Computed values

At the DFT (r2SCAN) level, charge-compensated Y/Ce co-doped polar orthorhombic ZrO<sub>2</sub> (Pca2_1) with Y on 12.5% and Ce on 6.25% of cation sites and vacancies on 3.12% of O sites (fully relaxed, one Zr<sub>26</sub>Y<sub>4</sub>Ce<sub>2</sub>O<sub>62</sub> special quasirandom structure (SQS), single-domain, x_1 along the long axis and x_3 along P, with P referenced to fluorite) (remark: not checked against measurements; the polar phase is strongly distorted) shows an elastic modulus C11 of 317 GPa, an elastic modulus C22 of 378 GPa, an elastic modulus C33 of 368 GPa, an elastic modulus C23 of 123 GPa, an elastic modulus C13 of 95 GPa and an elastic modulus C12 of 117 GPa.
At the DFT-LDA level, gadolinium-doped HfO<sub>2</sub> in the polar Pca2_1 phase, Gd on 6.25% of cation sites with compensating V_O on 1.56% of O sites (coherently strained (111) film, -1% biaxial, disorder represented by one Hf<sub>30</sub>Gd<sub>2</sub>O<sub>63</sub> quasirandom cell, single ferroelectric domain, 1-axis long, 3-axis parallel to the fluorite-referenced polarization) (remark: not checked against measurements) shows an elastic modulus C11 of 423 GPa, an elastic modulus C22 of 403 GPa, an elastic modulus C33 of 390 GPa, an elastic modulus C23 of 141 GPa, an elastic modulus C13 of 145 GPa and an elastic modulus C12 of 179 GPa.
According to r2SCAN+rVV10, wurtzite Al0.75Sc0.25N with O on 6.25% of the anion sites and compensating vacancies on 2.08% of the cation sites ((0001) film at -2% biaxial strain, one quasi-random Al35Sc12N45O3 cell, single domain) (remark: not checked against measurements) has an elastic modulus C11 of 338 GPa, an elastic modulus C12 of 164 GPa, an elastic modulus C13 of 126 GPa, an elastic modulus C33 of 300 GPa and an elastic modulus C44 of 88 GPa.
At the hybrid DFT (HSE06) level, beryllium-doped Hf<sub>0.5</sub>Zr<sub>0.5</sub>O<sub>2</sub> in the polar Pca2_1 phase, Be on 9.38% of cation sites with compensating V_O on 4.69% of O sites (fully relaxed, one Zr<sub>15</sub>Hf<sub>14</sub>Be<sub>3</sub>O<sub>61</sub> special quasirandom structure (SQS), single-domain, x_1 along the long axis and x_3 along P, with P referenced to fluorite) (remark: not checked against measurements) shows an elastic modulus C11 of 317 GPa, an elastic modulus C22 of 338 GPa, an elastic modulus C33 of 354 GPa, an elastic modulus C23 of 119 GPa, an elastic modulus C13 of 108 GPa and an elastic modulus C12 of 126 GPa.
At the DFT-LDA level, polar orthorhombic Hf<sub>0.5</sub>Zr<sub>0.5</sub>O<sub>2</sub> (S.G. 29, Pca21), 1.56% O site vacancies, uncompensated (fully relaxed, one Hf<sub>16</sub>Zr<sub>16</sub>O<sub>63</sub> special quasirandom structure (SQS), single-domain, x_1 along the long axis and x_3 along P, with P referenced to fluorite) (remark: not checked against measurements) shows an elastic modulus C11 of 412 GPa, an elastic modulus C22 of 397 GPa, an elastic modulus C33 of 367 GPa, an elastic modulus C23 of 132 GPa, an elastic modulus C13 of 131 GPa and an elastic modulus C12 of 170 GPa.
At the hybrid DFT (HSE06) level, ZnO (wurtzite), Li content 16.7% and In content 16.7% of cation sites (0 GPa, Zn<sub>32</sub>Li<sub>8</sub>In<sub>8</sub>O<sub>48</sub> quasirandom supercell, single configuration, one polar domain) (remark: not checked against measurements) shows an elastic modulus C11 of 164 GPa, an elastic modulus C12 of 90 GPa, an elastic modulus C13 of 78 GPa, an elastic modulus C33 of 124 GPa and an elastic modulus C44 of 39 GPa.
According to DFT (r2SCAN), neodymium-doped HfO<sub>2</sub> in the polar Pca2_1 phase, Nd on 6.25% of cation sites with compensating V_O on 1.56% of O sites (fully relaxed, one Hf<sub>30</sub>Nd<sub>2</sub>O<sub>63</sub> special quasirandom structure (SQS), single-domain, x_1 along the long axis and x_3 along P, with P referenced to fluorite) (remark: not checked against measurements) has an elastic modulus C11 of 352 GPa, an elastic modulus C22 of 383 GPa, an elastic modulus C33 of 382 GPa, an elastic modulus C23 of 125 GPa, an elastic modulus C13 of 105 GPa and an elastic modulus C12 of 136 GPa.
According to r2SCAN+rVV10, AlN (wurtzite), Ca content 16.7% and Sn content 16.7% of cation sites (0 GPa, Al<sub>32</sub>Ca<sub>8</sub>Sn<sub>8</sub>N<sub>48</sub> quasirandom supercell, single configuration, one polar domain) (remark: not checked against measurements) has an elastic modulus C11 of 283 GPa, an elastic modulus C12 of 121 GPa, an elastic modulus C13 of 103 GPa, an elastic modulus C33 of 266 GPa and an elastic modulus C44 of 80 GPa.
According to DFT (PBEsol), polar orthorhombic (Pca21) Hf0.5Zr0.5O2 with Mg on 3.12% of the cation sites and compensating vacancies on 1.56% of the O sites ((001) film at 0% biaxial strain, one quasi-random Zr16Hf15MgO63 cell, single domain, axis 1 the long one and 3 along the polarization as counted from fluorite) (remark: not checked against measurements) has an elastic modulus C11 of 360 GPa, an elastic modulus C22 of 375 GPa, an elastic modulus C33 of 374 GPa, an elastic modulus C23 of 126 GPa, an elastic modulus C13 of 113 GPa and an elastic modulus C12 of 142 GPa.
At the DFT-LDA level, Dy-substituted wurtzite GaN (8.33% cation-site substitution) (0 GPa, Ga<sub>44</sub>Dy<sub>4</sub>N<sub>48</sub> quasirandom supercell, single configuration, one polar domain) (remark: not checked against measurements) shows an elastic modulus C11 of 324 GPa, an elastic modulus C12 of 138 GPa, an elastic modulus C13 of 113 GPa, an elastic modulus C33 of 338 GPa and an elastic modulus C44 of 85 GPa.
According to DFT-LDA, AlN (wurtzite), Ca content 8.33% and Si content 8.33% of cation sites (film orientation (0001), -1% biaxial strain, single quasi-random Al<sub>40</sub>Ca<sub>4</sub>Si<sub>4</sub>N<sub>48</sub> supercell, mono-domain) (remark: not checked against measurements) has an elastic modulus C11 of 362 GPa, an elastic modulus C12 of 148 GPa, an elastic modulus C13 of 118 GPa, an elastic modulus C33 of 347 GPa and an elastic modulus C44 of 94 GPa.
At the DFT-LDA level, Lu-substituted wurtzite AlN (8.33% cation-site substitution) (film orientation (0001), -2% biaxial strain, single quasi-random Al<sub>44</sub>Lu<sub>4</sub>N<sub>48</sub> supercell, mono-domain) (remark: not checked against measurements) shows an elastic modulus C11 of 388 GPa, an elastic modulus C12 of 169 GPa, an elastic modulus C13 of 128 GPa, an elastic modulus C33 of 371 GPa and an elastic modulus C44 of 96 GPa.
At the DFT-LDA level, GaN (wurtzite), Sc content 41.7% of all cation sites, Sc in alternate (0001) layers only (variable-cell relaxation to zero stress, Ga<sub>28</sub>Sc<sub>20</sub>N<sub>48</sub> supercell, single-domain state) (remark: not checked against measurements) shows an elastic modulus C11 of 281 GPa, an elastic modulus C12 of 132 GPa, an elastic modulus C13 of 127 GPa, an elastic modulus C33 of 231 GPa and an elastic modulus C44 of 59 GPa.
At the DFT (PBEsol) level, La-substituted wurtzite Al<sub>0.83</sub>Sc<sub>0.17</sub>N (8.33% cation-site substitution) (0 GPa, Al<sub>36</sub>Sc<sub>8</sub>La<sub>4</sub>N<sub>48</sub> quasirandom supercell, single configuration, one polar domain) (remark: not checked against measurements) shows an elastic modulus C11 of 269 GPa, an elastic modulus C12 of 139 GPa, an elastic modulus C13 of 115 GPa, an elastic modulus C33 of 232 GPa and an elastic modulus C44 of 79 GPa.
According to DFT-LDA, polar Pca2₁ HfO<sub>2</sub> with anion-site N at 3.12% and charge-compensating O vacancies at 1.56% of the O sites (monodomain (001) film under +2% biaxial epitaxial strain, Hf<sub>32</sub>O<sub>61</sub>N<sub>2</sub> cell, long axis along 1, polarization (relative to fluorite) along 3) (remark: not checked against measurements) has an elastic modulus C11 of 341 GPa, an elastic modulus C22 of 389 GPa, an elastic modulus C33 of 377 GPa, an elastic modulus C23 of 124 GPa, an elastic modulus C13 of 106 GPa and an elastic modulus C12 of 116 GPa.
According to r2SCAN+rVV10, P-doped wurtzite Al<sub>0.75</sub>Sc<sub>0.25</sub>N (4.17% anion substitution) (0 GPa, Al<sub>36</sub>Sc<sub>12</sub>P<sub>2</sub>N<sub>46</sub> quasirandom supercell, single configuration, one polar domain) (remark: not checked against measurements) has an elastic modulus C11 of 318 GPa, an elastic modulus C12 of 146 GPa, an elastic modulus C13 of 119 GPa, an elastic modulus C33 of 263 GPa and an elastic modulus C44 of 99 GPa.
According to DFT (r2SCAN), wurtzite GaN with Sc on 50% of the cation sites ((0001) film at +1% biaxial strain, one quasi-random Ga24Sc24N48 cell, single domain) (remark: not checked against measurements) has an elastic modulus C11 of 259 GPa, an elastic modulus C12 of 143 GPa, an elastic modulus C13 of 125 GPa, an elastic modulus C33 of 136 GPa and an elastic modulus C44 of 89 GPa.
According to DFT-LDA, polar orthorhombic HfO<sub>2</sub> doped with 6.25% Sc (cation-site basis) with both compensating (1.56%) and uncompensated (3.12%) vacancies on the O sites (fully relaxed, one Hf<sub>30</sub>Sc<sub>2</sub>O<sub>61</sub> special quasirandom structure (SQS), single-domain, x_1 along the long axis and x_3 along P, with P referenced to fluorite) (remark: not checked against measurements) has an elastic modulus C11 of 398 GPa, an elastic modulus C22 of 386 GPa, an elastic modulus C33 of 375 GPa, an elastic modulus C23 of 135 GPa, an elastic modulus C13 of 132 GPa and an elastic modulus C12 of 165 GPa.
According to DFT (PBEsol), strontium-doped Hf<sub>0.5</sub>Zr<sub>0.5</sub>O<sub>2</sub> in the polar Pca2_1 phase, Sr on 3.12% of cation sites with compensating V_O on 1.56% of O sites (coherently strained (001) film, +1% biaxial, disorder represented by one Zr<sub>16</sub>Hf<sub>15</sub>SrO<sub>63</sub> quasirandom cell, single ferroelectric domain, 1-axis long, 3-axis parallel to the fluorite-referenced polarization) (remark: not checked against measurements) has an elastic modulus C11 of 315 GPa, an elastic modulus C22 of 355 GPa, an elastic modulus C33 of 345 GPa, an elastic modulus C23 of 113 GPa, an elastic modulus C13 of 97 GPa and an elastic modulus C12 of 115 GPa.
According to DFT-LDA, Al-substituted wurtzite Ga<sub>0.75</sub>Sc<sub>0.25</sub>N (8.33% cation-site substitution) (0 GPa, Ga<sub>32</sub>Sc<sub>12</sub>Al<sub>4</sub>N<sub>48</sub> quasirandom supercell, single configuration, one polar domain) (remark: not checked against measurements) has an elastic modulus C11 of 306 GPa, an elastic modulus C12 of 148 GPa, an elastic modulus C13 of 126 GPa, an elastic modulus C33 of 265 GPa and an elastic modulus C44 of 81 GPa.
According to r2SCAN+rVV10, polar Pca2₁ HfO<sub>2</sub> with cation-site Ta and anion-site N fractions of 6.25% and 3.12% respectively (fully relaxed, one Hf<sub>30</sub>Ta<sub>2</sub>O<sub>62</sub>N<sub>2</sub> special quasirandom structure (SQS), single-domain, x_1 along the long axis and x_3 along P, with P referenced to fluorite) (remark: not checked against measurements) has an elastic modulus C11 of 407 GPa, an elastic modulus C22 of 422 GPa, an elastic modulus C33 of 417 GPa, an elastic modulus C23 of 137 GPa, an elastic modulus C13 of 118 GPa and an elastic modulus C12 of 154 GPa.
According to DFT (r2SCAN), charge-compensated Gd/Ce co-doped polar orthorhombic ZrO<sub>2</sub> (Pca2_1) with Gd on 6.25% and Ce on 3.12% of cation sites and vacancies on 1.56% of O sites (fully relaxed, one Zr<sub>29</sub>Gd<sub>2</sub>CeO<sub>63</sub> special quasirandom structure (SQS), single-domain, x_1 along the long axis and x_3 along P, with P referenced to fluorite) (remark: not checked against measurements) has an elastic modulus C11 of 328 GPa, an elastic modulus C22 of 369 GPa, an elastic modulus C33 of 368 GPa, an elastic modulus C23 of 124 GPa, an elastic modulus C13 of 106 GPa and an elastic modulus C12 of 131 GPa.
At the DFT (PBEsol) level, w-Al<sub>0.67</sub>Sc<sub>0.33</sub>N with Ca at 6.25% of the metal sites and charge-balancing vacancies at 2.08% of the N sites (0 GPa, Al<sub>29</sub>Sc<sub>16</sub>Ca<sub>3</sub>N<sub>47</sub> quasirandom supercell, single configuration, one polar domain) (remark: not checked against measurements) shows an elastic modulus C11 of 247 GPa, an elastic modulus C12 of 133 GPa, an elastic modulus C13 of 121 GPa, an elastic modulus C33 of 179 GPa and an elastic modulus C44 of 88 GPa.
According to DFT (r2SCAN), La-substituted wurtzite GaN (8.33% cation-site substitution) (film orientation (0001), -2% biaxial strain, single quasi-random Ga<sub>44</sub>La<sub>4</sub>N<sub>48</sub> supercell, mono-domain) (remark: not checked against measurements) has an elastic modulus C11 of 327 GPa, an elastic modulus C12 of 153 GPa, an elastic modulus C13 of 112 GPa, an elastic modulus C33 of 360 GPa and an elastic modulus C44 of 75 GPa.